Computed values

Crystal  Symmetry  Functional  Effective mass of electrons [m0]
Sr2TiSnS6  P-3m1, trigonal  mBJ  0.70